Simulation summary

amorphous InGaZnO4, O atom (bonded to 1 In, 2 Ga and 1 Zn; 3.44 Å from the defect) at interstitial H (charge +1; as a hydroxyl; nearest metals Zn at 2.2 Å, Ga at 2.4 Å, In at 2.7 Å, Ga at 2.8 Å and In at 2.9 Å) by r2SCAN meta-GGA (remark: such values missed their lab check; a learned potential made the glass) => ¹⁷O quadrupole coupling constant (C_Q) -2.45 MHz, asymmetry parameter η of the electric field gradient tensor 0.32
non-crystalline In–Ga–Zn oxide with [In]:[Ga]:[Zn] = 1:1:2, O atom (bonded to 2 In and 1 Zn; 2.93 Å from the defect) at interstitial H (charge -1; as a hydroxyl; nearest metals Ga at 2.3 Å, Zn at 2.4 Å, Zn at 2.5 Å, Zn at 2.5 Å and In at 3.1 Å) by LAK on r²SCAN geometries (remark: such values missed their lab check; a learned potential made the glass; it may ionize in a larger cell; metals trap two of the electrons, and in HSE06 such forms are almost never as stable as charge +1) => ¹⁷O quadrupole coupling constant (C_Q) 5.41 MHz
non-crystalline In–Ga–Zn oxide with [In]:[Ga]:[Zn] = 2:2:1, O atom (bonded to 2 In and 2 Ga; 3.33 Å from the defect) at interstitial H (charge +1; as a hydroxyl; nearest metals Ga at 2.4 Å, Ga at 2.4 Å, In at 2.9 Å, In at 3.1 Å and Ga at 3.1 Å) by r2SCAN meta-GGA (remark: such values missed their lab check; a learned potential made the glass) => ¹⁷O quadrupole coupling constant (C_Q) 4.27 MHz, asymmetry parameter η of the electric field gradient tensor 0.57
non-crystalline In–Ga–Zn oxide with [In]:[Ga]:[Zn] = 3:1:2, O atom (bonded to 3 In and 1 Ga at 2.11 to 2.26 Å), defect-free, quenched sample 2 by HSE06 on r²SCAN geometries (remark: such values missed their lab check; a learned potential made the glass; the sign means little, as η is near 1) => ¹⁷O quadrupole coupling constant (C_Q) -2.65 MHz
non-crystalline In–Ga–Zn oxide with [In]:[Ga]:[Zn] = 4:2:3, O atom (bonded to 2 In and 2 Ga; 3.37 Å from the defect) at an O vacancy holding one H (charge -1; as H on metal; the missing O was bonded to 2 In and 2 Ga; nearest metals In at 1.5 Å, Zn at 1.7 Å, In at 2.3 Å, Ga at 2.8 Å and Ga at 3.7 Å) by HSE06 on r²SCAN geometries (remark: such values missed their lab check; a learned potential made the glass; metals trap two of the electrons, and in HSE06 such forms are almost never as stable as charge +1) => ¹⁷O quadrupole coupling constant (C_Q) 2.80 MHz
non-crystalline In–Ga–Zn oxide with [In]:[Ga]:[Zn] = 1:3:2, O atom (bonded to 2 Ga and 1 Zn; 3.45 Å from the defect) at an O vacancy (charge +2; the missing O was bonded to 1 Ga and 2 Zn; nearest metals Zn at 2.4 Å, Zn at 2.6 Å, Ga at 2.8 Å, Ga at 3.4 Å and Ga at 3.4 Å) by r2SCAN meta-GGA (remark: such values missed their lab check; a learned potential made the glass) => ¹⁷O quadrupole coupling constant (C_Q) 6.42 MHz, asymmetry parameter η of the electric field gradient tensor 0.43
indium zinc oxide (amorphous, 1 In per 3 Zn), O atom (bonded to 1 In and 3 Zn at 1.96 to 2.07 Å), defect-free, quenched sample 4 by r2SCAN meta-GGA (remark: such values missed their lab check; a learned potential made the glass) => ¹⁷O quadrupole coupling constant (C_Q) 2.41 MHz, asymmetry parameter η of the electric field gradient tensor 0.76
indium gallium oxide (amorphous, 3 In per 1 Ga), O atom (bonded to 2 In and 1 Ga; 3.48 Å from the defect) at interstitial H (charge -1; as a hydroxyl; nearest metals Ga at 2.5 Å, Ga at 2.5 Å, In at 2.5 Å, In at 2.6 Å and In at 2.7 Å) by r2SCAN meta-GGA (remark: such values missed their lab check; a learned potential made the glass; metals trap two of the electrons, and in HSE06 such forms are almost never as stable as charge +1) => ¹⁷O quadrupole coupling constant (C_Q) 4.60 MHz, asymmetry parameter η of the electric field gradient tensor 0.71